Computed values

Calculations on La2PdPtCu (#11) with DFT-r2SCAN yield an average interband contribution to Im(ε) in the 800–2500 nm range of 37.
With r2SCAN+rVV10, we obtain for Cs3PbGe2Br9 (P-3m1) a hole eff. mass (ab plane) of 0.099 m0 and a c-axis hole mass m_h,c of 0.10 m0.
Calculations on CeNi2Al3 (#191) with DFT-r2SCAN yield an ε″ (interband, 0.5 eV) of 72, an ε″ (interband, 0.75 eV) of 47, an ε″ (interband, 1 eV) of 34, an ε″ (interband, 1.25 eV) of 25, an ε″ (interband, 1.5 eV) of 19 and an ε″ (interband, 2 eV) of 13.
Calculations on SrCaS2 (P4/mmm) with DFT-HSE06 yield a calculated direct band gap of 3.41 eV and a calculated SOC-corrected band gap of 3.37 eV.
Calculations on BiRuO5 (P1) with r2SCAN+rVV10 yield an average partial charge on bismuth by Bader partitioning of 2.15 e, an average partial charge on ruthenium by Bader partitioning of 2.26 e and an average partial charge on oxygen by Bader partitioning of -0.88 e.
With r2SCAN+rVV10, we obtain for C7H9AuCl2N (#12) a conduction-band effective mass of 1.60 m0.
With DFT-r2SCAN, we obtain for Ni2TiIn (Fm-3m) an orbital-resolved DOS at E_F for Ni 3d (eV⁻¹ per Ni atom) of 0.80, an orbital-resolved DOS at E_F for Ti 3d (eV⁻¹ per Ti atom) of 1.31, an orbital-resolved DOS at E_F for In 5s (eV⁻¹ per In atom) of 0.024 and an orbital-resolved DOS at E_F for In 5p (eV⁻¹ per In atom) of 0.34.
With DFT-r2SCAN, we obtain for SrPd4BiAs2 (#123) a reflectance at 450 nm of 42 %, a reflectance at 550 nm of 40 %, a reflectance at 633 nm of 47 % and a reflectance at 650 nm of 48 %.